Re7CN2 in P-6m2, rich: C | DFT (r2SCAN) | surface energy of the most stable facet and termination in the C-rich limit 1.32 J/m^2 | Φ (lowest-energy face, lowest-energy termination, C-rich limit) 6.77 eV
rhenium technetium carbide Re3TcC2 in P-6m2 | DFT (r2SCAN) | surface energy of the most stable facet and termination in the C-rich limit 3.24 J/m^2